Simulation summary

RbZn4P3 [R-3m], Si substituting for P (4-fold site), 1 in 12
functional: DFT (PBEsol)
remark: doubtful: the moment doesn't fit the electron count, so bands are partly filled on this k-mesh
total magnetization of the cell: 0.555 Bohr magnetons
largest local spin magnetic moment μ_spin: 0.097 Bohr magnetons

Sn2Si5 [C2/m], (001) surface, 9.2 Å film, hydrogen-capped
functional: HISS
calculated minimum direct band gap: 1.690 eV

T′-La2CuO4 [I4/mmm], Lu substituting for La, 1 in 10
functional: hybrid DFT (HSE06)
density of states N(E) averaged over approximately EF ± 0.4 eV: 0.093 states/eV per atom

Ni₂AgSn(100) surface [Ama2], 8.8 Å thick film
functional: DFT (r2SCAN)
surface energy σ: 0.99 J/m²